Calculated properties

Task: estimate the HSE06 result for antimony substituting for tantalum (Sb_Ta) in monoclinic TlCu2TaS4 (No. 6) (site fraction 1/4).
Answer: calculated largest spacing between adjacent energy levels near the Fermi level 2.185 eV and calculated HOMO-LUMO gap 2.185 eV

Q: What does LDA give for antimony substituting for selenium (Sb_Se) in orthorhombic MgCd2SSe2 (No. 44) (site fraction 1/10)?
A: The total magnetization of the cell is 0.983 μ_B and the maximum local spin moment is 0.523 μ_B.

Q: What does HSE06 give for a slab cut parallel to the (110) plane of Hf2NbGa (~7 Å thick, outermost Ga replaced by Al)?
A: The calculated energy band gap is 0.00 eV.

Task: estimate the PBEsol+DMFT result for molybdenum substituting for manganese (Mo_Mn) in cubic MnFeAs (No. 216) (site fraction 1/8).
Answer: largest persistent d-electron local moment in the paramagnet 2.893 μ_B and maximum short-time (τ = 0) d-shell moment 3.240 μ_B